In0.1875Al0.8125As0.4375Sb0.5625–AlP0.25Sb0.75 heterointerface (substrate: InP0.8125Sb0.1875(001)) by HSE06 with spin–orbit coupling → electron barrier from the first layer into the second -0.172 eV, hole barrier from the first layer into the second -0.008 eV, computed first layer's gap 1.509 eV, computed second layer's gap 1.330 eV
In0.3125Al0.6875As–In0.6875Al0.3125P heterointerface (substrate: InP(001)) by HSE06 with spin–orbit coupling → electron barrier from the first layer into the second -0.072 eV, hole barrier from the first layer into the second 0.198 eV, computed first layer's gap 1.709 eV, computed second layer's gap 1.835 eV
Hg0.0625Cd0.8125Mg0.125S0.125Se0.875–Cd0.6875Mg0.3125Se0.9375Te0.0625 heterointerface (substrate: ZnTe(001)) by HSE06 with spin–orbit coupling → electron barrier from the first layer into the second 0.303 eV, hole barrier from the first layer into the second 0.014 eV, computed first layer's gap 1.518 eV, computed second layer's gap 1.835 eV
In0.0625Ga0.9375As–In0.6875Al0.3125P heterointerface (substrate: GaAs(001)) by HSE06 with spin–orbit coupling → electron barrier from the first layer into the second 0.374 eV, hole barrier from the first layer into the second 0.572 eV, computed first layer's gap 1.191 eV, computed second layer's gap 2.137 eV
Ge/Si0.15625Ge0.84375 on Ge(001) by HSE06 with spin–orbit coupling → electron barrier from the first layer into the second 0.028 eV, hole barrier from the first layer into the second 0.100 eV, computed first layer's gap 0.716 eV, computed second layer's gap 0.844 eV
InP–AlAs0.5625Sb0.4375 heterointerface (substrate: InP(001)) by HSE06 with spin–orbit coupling → electron barrier from the first layer into the second 0.549 eV, hole barrier from the first layer into the second -0.381 eV, computed first layer's gap 1.384 eV, computed second layer's gap 1.553 eV
In0.8125Al0.1875As0.3125P0.6875–InP heterointerface (substrate: InP(001)) by HSE06 with spin–orbit coupling → electron barrier from the first layer into the second -0.100 eV, hole barrier from the first layer into the second 0.071 eV, computed first layer's gap 1.413 eV, computed second layer's gap 1.384 eV
In0.5625Ga0.4375As0.5Sb0.5–In0.5625Ga0.4375As0.75Sb0.25 heterointerface (substrate: InAs(001)) by HSE06 with spin–orbit coupling → electron barrier from the first layer into the second -0.209 eV, hole barrier from the first layer into the second 0.104 eV, computed first layer's gap 0.300 eV, computed second layer's gap 0.194 eV
In0.875Al0.125As0.75Sb0.25/In0.8125Ga0.1875As on AlSb(001) by HSE06 with spin–orbit coupling → electron barrier from the first layer into the second -0.194 eV, hole barrier from the first layer into the second 0.058 eV, computed first layer's gap 0.250 eV, computed second layer's gap 0.114 eV
MgS0.625Te0.375–MgSe heterointerface (substrate: InP(001)) by HSE06 with spin–orbit coupling → electron barrier from the first layer into the second -0.188 eV, hole barrier from the first layer into the second 0.980 eV, computed first layer's gap 2.732 eV, computed second layer's gap 3.524 eV
β-Al0.5In0.25Ga1.25O3–β-AlIn0.25Ga0.75O3 heterointerface (substrate: β-AlIn0.25Ga0.75O3(010)) by a dielectric-dependent hybrid with spin–orbit coupling → electron barrier from the first layer into the second 0.410 eV, computed first layer's gap 5.191 eV, computed second layer's gap 5.796 eV
Ba0.5Ca0.5Sn0.75Ti0.25O3–Ba0.5Sr0.5Hf0.5Ge0.5O3 heterointerface (substrate: Ba0.5Ca0.5Sn0.75Ti0.25O3(001)) by a dielectric-dependent hybrid with spin–orbit coupling (remark: this method failed a lab check: barrier for electrons) → electron barrier from the first layer into the second 1.851 eV